Crystal & System & Functional & Remark & Result \\
\hline
cyclo[CH2CH2CH2CH2CH2] adsorbed on Mo(321) & - & optB88-vdW//rev-vdW-DF2 & the same calculation in rev-vdW-DF2 missed its lab check & adsorption energy ΔE_ads (exothermic negative) -0.67 eV; reaction energy of formation from gaseous CH4 and gaseous H2 2.81 eV \\
Hf(OEt)4 adsorbed on amorphous SiO2 with 4.1 Si-CH3 per nm² & molecular adsorption, coverage 0.34 nm⁻² & RPBE-D3//r2SCAN+rVV10 & not checked against measurements; one small patch, and a learned potential made the glass; counts from the monomer, though the vapour can be largely dimers & adsorbate binding energy E_b (more negative = stronger binding) -0.82 eV \\
COS adsorbate on a clean RuAl(110) substrate & molecular adsorption, coverage 1.00 nm⁻² & r2SCAN+rVV10 in VASP & this method missed its lab check; at best metastable, as a reacted form is lower in r2SCAN+rVV10 & adsorbate binding energy E_b (more negative = stronger binding) -1.95 eV \\
BH2OC(CF3)(CHC(CF3)(O)) adsorbed on the Ru(0001) surface & - & rev-vdW-DF2 & this method missed its lab check & adsorption energy ΔE_ads (exothermic negative) -3.19 eV; E_form relative to BH3, H2O, CH4, HF and H2 gases 5.00 eV \\
Co(0001) with adsorbed CH4 and no other surface species or termination layer & molecular adsorption, coverage 1.19 nm⁻² & r2SCAN+rVV10 & this method missed its lab check & adsorbate binding energy E_b (more negative = stronger binding) -0.16 eV \\
Sn(NMe2)4 adsorbed on fluorinated monoclinic ZrO2(-111), with 18.0 F per nm² & molecular adsorption, coverage 0.75 nm⁻² & r2SCAN+rVV10 & not checked against measurements; the surface is metastable, as it has a lower form; a bond of the surface opens & adsorbate binding energy E_b (more negative = stronger binding) -2.18 eV \\
HF/Ge(100) adsorption system, bare p(2×2) substrate with buckled dimers & molecular adsorption, coverage 0.78 nm⁻² & HSE06-D3//r2SCAN+rVV10 & the same calculation in r2SCAN+rVV10 missed its lab check & adsorbate binding energy E_b (more negative = stronger binding) -0.28 eV \\
CH3NCH2 adsorbed on Si-terminated TaSi2(10-12) & - & optB88-vdW//rev-vdW-DF2 & the same calculation in rev-vdW-DF2 missed its lab check & adsorption energy ΔE_ads (exothermic negative) -1.94 eV; ΔE_form with CH4, NH3 and H2 gases as the energy reference 1.11 eV \\
N2 adsorbed on β-Si3N4(0001) with 6.0 OH and 6.0 NH per nm² & coverage 0.67 per nm², intact & HSE06-D3//r2SCAN+rVV10 & not checked against measurements; the surface is metastable, as it has a lower form & adsorbate binding energy E_b (more negative = stronger binding) -0.16 eV \\
NH3 adsorbed on fluorinated bixbyite In2O3(111), with 3.4 bridging F per nm² & coverage 0.56 per nm², intact & RPBE-D3//r2SCAN+rVV10 & not checked against measurements & adsorbate binding energy E_b (more negative = stronger binding) -1.05 eV \\
SiH2(NMe2)2 adsorbed on Si(100)-(2×1), with one OH and one H on each dimer, and every OH on the same side of the row & molecular adsorption, coverage 0.85 nm⁻² & r2SCAN+rVV10 & not checked against measurements & adsorbate binding energy E_b (more negative = stronger binding) -0.89 eV \\
HCl on a free-standing WSe2 monolayer & molecular adsorption, coverage 0.66 nm⁻² & RPBE-D3//r2SCAN+rVV10 & not checked against measurements & adsorbate binding energy E_b (more negative = stronger binding) -0.20 eV \\
pyridine adsorbed on fluorinated wurtzite ZnO(10-10), with 11.9 F per nm² & molecular adsorption, coverage 0.75 nm⁻² & RPBE-D3//r2SCAN+rVV10 & not checked against measurements; the surface is metastable, as it has a lower form; a bond of the surface opens & adsorbate binding energy E_b (more negative = stronger binding) -1.39 eV \\
Ti(OiPr)4 adsorbed on bare Ir(111) & molecular adsorption, coverage 0.63 nm⁻² & r2SCAN+rVV10 & this method missed its lab check & adsorbate binding energy E_b (more negative = stronger binding) -2.69 eV \\
F2 + chlorinated monoclinic HfO2(-111) system with 2.3 terminal and 6.9 bridging Cl per nm² & molecular adsorption, coverage 0.76 nm⁻² & ωB97M-V//r2SCAN+rVV10 & not checked against measurements; at best metastable, as a reacted form is lower in r2SCAN+rVV10 & adsorbate binding energy E_b (more negative = stronger binding) 0.27 eV \\
BH2OC(CH3)(CHC(CH3)(O)) adsorbed on the Ni(111) surface & - & r2SCAN+rVV10//rev-vdW-DF2 & the same calculation in rev-vdW-DF2 missed its lab check & adsorption energy ΔE_ads (exothermic negative) -2.04 eV; formation energy referenced to gas-phase BH3, H2O, CH4 and H2 2.21 eV \\
SiF2 adsorbed on the Si-terminated NbSi2(10-12) surface & - & optB88-vdW//rev-vdW-DF2 & the same calculation in rev-vdW-DF2 missed its lab check & adsorption energy ΔE_ads (exothermic negative) -1.76 eV; ΔE_form with HF, SiH4 and H2 gases as the energy reference -2.95 eV \\
SiMe3Cl adsorbed on bare TiN(111), ending in Ti & coverage 1.08 per nm², intact & rev-vdW-DF2 & the same calculation in r2SCAN+rVV10 missed its lab check; at best metastable, as a reacted form is lower in r2SCAN+rVV10 & adsorbate binding energy E_b (more negative = stronger binding) -0.97 eV \\
EtSH adsorbed on amorphous Al2O3 with 7.2 OH per nm² & molecular adsorption, coverage 0.90 nm⁻² & RPBE-D3//r2SCAN+rVV10 & not checked against measurements; one small patch, and a learned potential made the glass; the surface is metastable, as it has a lower form & adsorbate binding energy E_b (more negative = stronger binding) -0.80 eV \\
CH3Br adsorbed on Al/Sc-terminated Al3Sc(111) & - & r2SCAN+rVV10//rev-vdW-DF2 & the same calculation in rev-vdW-DF2 missed its lab check & adsorption energy ΔE_ads (exothermic negative) -0.68 eV; ΔE_form with CH4, HBr and H2 gases as the energy reference 0.16 eV \\
Al(CH2CHCH2)(N(CH3)2)2 adsorbed on the (110) surface of RhAl terminated by both Al and Rh & - & RPBE//rev-vdW-DF2 & the same calculation in rev-vdW-DF2 missed its lab check & adsorption energy ΔE_ads (exothermic negative) -1.07 eV; formation energy relative to Al(s), CH4(g), NH3(g) and H2(g) 6.88 eV \\
Al(CH3)Cl2 adsorbed on the Al/Co-terminated CoAl(110) surface & - & RPBE//rev-vdW-DF2 & the same calculation in rev-vdW-DF2 missed its lab check; some starts fell apart, so it may be short-lived & adsorption energy ΔE_ads (exothermic negative) -0.77 eV; formation energy relative to Al(s), CH4(g), HCl(g) and H2(g) -2.20 eV \\
N adatom on a bare NiAl(110) slab & adsorbate density 1.08 nm^-2 & rev-vdW-DF2 & the same calculation in r2SCAN+rVV10 missed its lab check; a bond of the surface opens & adsorbate binding energy E_b (more negative = stronger binding) -5.57 eV; E_ad referenced to 0.5 N2 -0.42 eV \\
CpH adsorbed on bare CoSi2(111), ending in a Si-Co-Si trilayer & molecular adsorption, coverage 0.91 nm⁻² & r2SCAN+rVV10 & not checked against measurements & adsorbate binding energy E_b (more negative = stronger binding) -1.55 eV \\
cyclo[CH(SiI3)CHCHCHCH]/IrSi(011), Si-terminated (axes b < a < c) & - & optB88-vdW//rev-vdW-DF2 & the same calculation in rev-vdW-DF2 missed its lab check & adsorption energy ΔE_ads (exothermic negative) -1.89 eV; formation energy referenced to gas-phase HI, SiH4, CH4 and H2 1.82 eV \\
TiI3/C49-TiSi2(021) (Si-terminated, a < c < b) & - & optB88-vdW//rev-vdW-DF2 & the same calculation in rev-vdW-DF2 missed its lab check & adsorption energy ΔE_ads (exothermic negative) -2.88 eV; formation energy, ΔE_form, using solid Ti, HI gas and H2 gas as references -5.51 eV \\
adsorbed NH3 on the Ni-terminated (100) surface of δ-Ni2Si (axis convention b < a < c) & - & rev-vdW-DF2 & this method missed its lab check & adsorption energy ΔE_ads (exothermic negative) -1.23 eV \\
Br adatom on Hf/N-terminated HfN(100) & - & rev-vdW-DF2 & this method missed its lab check; the program warned about an electronic state & adsorption energy ΔE_ads (exothermic negative) -4.26 eV; reaction energy of formation from gaseous HBr and gaseous H2 -2.57 eV \\
BuNH2 adsorbed on bare monoclinic WO3(001) & molecular adsorption, coverage 0.92 nm⁻² & rev-vdW-DF2//r2SCAN+rVV10 & - & adsorbate binding energy E_b (more negative = stronger binding) -1.64 eV \\
TaCl4 adsorbate on an ε-TaN(10-11) slab with N termination & - & rev-vdW-DF2 & this method missed its lab check & adsorption energy ΔE_ads (exothermic negative) -5.15 eV; formation energy, ΔE_form, using solid Ta, HCl gas and H2 gas as references -7.41 eV \\
CH4 adsorbed on hydroxylated hexagonal La2O3(0001), with 10.0 OH per nm² & coverage 0.83 per nm², intact & HSE06-D3//r2SCAN+rVV10 & not checked against measurements; one of several forms of this termination; the surface is metastable, as it has a lower form & adsorbate binding energy E_b (more negative = stronger binding) -0.26 eV \\
atomic O adsorbed on bare Al(111) & coverage 0.91 per nm² & vdW-DF2 & the same calculation in r2SCAN+rVV10 missed its lab check & adsorbate binding energy E_b (more negative = stronger binding) -7.43 eV; E_ad referenced to 0.5 O2 -4.73 eV \\